Computed values

RbH2SeI (space group Pmma), Na substituting for Rb, 1 in 8 / GGA-PBEsol (remark: doubtful: it relaxed to a cell whose proportions differ from the given one's by over 8%) / ΔE_sub: 0.70 eV
V4Ru4Ir5 (space group I4/m, #87), (100)-oriented surface, film thickness 9.7 Å / r2SCAN+SOC (remark: doubtful: it includes the strain energy of another functional's geometry) / surface energy γ: 3.31 J/m2
CuSbSF2 (space group Cmcm, #63) / vdW-DF-cx (remark: doubtful: it relaxed to a cell whose proportions differ from the given one's by over 8%) / average electron effective mass: 0.49 m₀
Pt7Ag5 (space group P2/m, #10), (100)-oriented surface, film thickness 5.9 Å / r2SCAN+SOC (remark: doubtful: it includes the strain energy of another functional's geometry) / surface energy γ: 1.78 J/m2